First-principles data

| Compound | System | Theory | e²qQ/h (⁹¹Zr) [MHz] | Spin-up minus spin-down electron count in the atom's Voronoi cell [electrons] |
|---|---|---|---|---|
| baddeleyite (zirconium oxide) | germanium substituting for zirconium next to germanium substituting for zirconium, charge +1, spin 1/2, about Ci symmetry, nucleus: Zr with 7 O at 2.03 to 2.44 Å, 3.92 Å from the atom with the most spin, mean of 2 alike | r²SCAN on HSE06 geometries | -38.5 | 0.000 |